Simulation summary

amorphous Ca-Al (20 at.% Al, balance Ca); DFT (r2SCAN) (remark: a learned potential made the glass); specific heat capacity in the harmonic approximation at 500 K 0.657 J g⁻¹ K⁻¹; specific heat capacity in the harmonic approximation at 600 K 0.659 J g⁻¹ K⁻¹